Calculated properties

## CuHg3S4 (Pmm2, no. 25), gallium-for-mercury substitution (GaHg) (site 2 of 2), doped with 8.33% gallium
GGA-PBEsol results
remark: doubtful: the average over energy may be far from the value at the Fermi level itself, and can even change the other way
electronic DOS in a window of about ±0.4 eV centered on the Fermi energy: 0.314 states/eV per atom